Crystal & Case & Theory & Result \\
\hline
the first transition state in the aqueous cleavage of the Ge-Ge bond of GeH(OH)2-GeH3 (a cluster model of germanium) by HF2⁻ with NH4⁺ & 3 further explicit waters, etchant at 1 mol/L, its parts already together, associative path; at this point: Ge-F forms & ωB97M-V/SMD//B3LYP-D4 & Wiberg bond index (WBI) for the Ge-Ge bond to the departing group 0.95; central Ge atomic charge (IAO) 1.03 e; IAO atomic charge on the departing Ge atom 0.28 e; Wiberg bond index of the forming Ge–F bond 0.14 \\
the second intermediate in the aqueous cleavage of the Ge-Ge bond of Ge(OH)F2-GeH3 (a cluster model of germanium) by HF2⁻ & 3 further explicit waters, etchant at 1 mol/L, associative path; at this point: adduct & ωB97M-V/SMD//B3LYP-D4 & Wiberg bond index (WBI) for the Ge-Ge bond to the departing group 0.88; central Ge atomic charge (IAO) 1.48 e; IAO atomic charge on the departing Ge atom 0.21 e \\
first intermediate in the aqueous cleavage of the Ge-Ge bond of Ge(GeH3)(OH)2-GeH3 (a cluster model of germanium) by OH⁻ & 1 further explicit water, etchant at 1 mol/L, associative path; at this point: adduct & ωB97M-V/SMD//B3LYP-D4 & Wiberg bond index (WBI) for the Ge-Ge bond to the departing group 0.90; central Ge atomic charge (IAO) 0.97 e; IAO atomic charge on the departing Ge atom 0.19 e \\